At the PBEsol level, tetragonal CsMg4PAs2 (space group P4/mmm, no. 123) (+1% isotropic strain within the (100) plane) (remark: doubtful) shows a mean electronic relative permittivity of 7.375 and a long-wavelength refractive index (mean over directions) of 2.716.

At the r2SCAN level, orthorhombic Nb2Pt3 (space group Immm, no. 71) shows a computed band gap of 0.00 eV.